formula & space group & system & theory & result \\
\hline
ZnMoN$_2$ & #186 & - & r2SCAN & median optical transition energy 4.318 eV \\
K6OSe2 & P-3m1 & +4.5% shear strain between [1-100] and [0001] & HSE06+BSE & median optical transition energy 4.988 eV \\
carbon diselenide (CSe$_2$) & #64 & - & r2SCAN+D3(BJ) & median optical transition energy 3.598 eV \\
NaGaTe2 & P-4m2, no. 115 & ε_biax = -0.5% in the (001) plane & PBEsol & median optical transition energy 4.075 eV; ΔE vs. the undeformed cell 0.339 meV/atom; average in-plane normal stress (+ tensile, − compressive) -0.248 GPa \\
arsenic(III) sulfide (As$_2$S$_3$) & #11 & - & HSE06+BSE & median optical transition energy 2.572 eV \\
TlRbSn$_2$O$_3$ & #166 & - & HSE06+BSE & median optical transition energy 3.409 eV \\
Y$_2$Ga$_4$ScAlN$_8$ & #38 & - & HLE16 & median optical transition energy 6.596 eV \\
TeSe$_3$O$_8$ & #6 & [010] axis strained uniaxially by +1% & rev-vdW-DF2 & median optical transition energy 6.081 eV; ΔE vs. the undeformed cell 0.394 meV/atom; uniaxial stress (+ tensile, − compressive) 1.104 GPa \\
Pd$_2$PtZn$_2$O$_8$ & #12 & - & PBEsol & median optical transition energy 3.600 eV \\
Y$_2$VAsO$_8$ & #82 & - & SCAN & median optical transition energy 8.411 eV \\
Li6PO5Cl & F-43m & - & rSCAN & median optical transition energy 11.64 eV \\
SrAg$_2$SnS$_3$Se & #4 & - & evGW0@r2SCAN & median optical transition energy 6.029 eV \\
Pb$_2$Sn$_2$S$_3$Te & #8 & - & OFR2 & median optical transition energy 2.173 eV \\
rock-salt CaO & Fm-3m & - & r2SCAN+rVV10 & median optical transition energy 9.564 eV \\
Sc$_2$VAsO$_8$ & #38 & +2.25% isotropic strain within the (001) plane & rSCAN & median optical transition energy 7.625 eV \\
VCoNiSi$_3$ & #160 & [1$\bar{1}$00] axis strained uniaxially by +1.5% & r2SCAN & median optical transition energy 2.581 eV; ΔE vs. the undeformed cell 2.553 meV/atom; uniaxial stress (+ tensile, − compressive) 4.178 GPa \\
SbF3 & P63/mmc & - & HSE06+BSE & median optical transition energy 6.287 eV \\
CuGa$_4$AlTe$_8$ & #111 & [001] axis strained uniaxially by -3% & r2SCAN & median optical transition energy 3.846 eV; ΔE vs. the undeformed cell 3.615 meV/atom; uniaxial stress (+ tensile, − compressive) -1.190 GPa \\
CsKO$_8$BrCl & #160 & - & SCAN & median optical transition energy 12.11 eV \\
MgV2O6 & C2/m & - & r2SCAN & median optical transition energy 6.151 eV \\
AlBiO3 & C2/m & -1% biaxial strain in the (001) plane & HSE06+BSE & median optical transition energy 6.415 eV \\
MgPbHg6Se8 & Pm & - & r2SCAN & median optical transition energy 3.641 eV \\
calcium tungsten oxide (CaWO$_4$) & #88 & - & Hartree-Fock & median optical transition energy 18.97 eV \\
brownmillerite barium indate & - & - & PBEsol & median optical transition energy 7.230 eV \\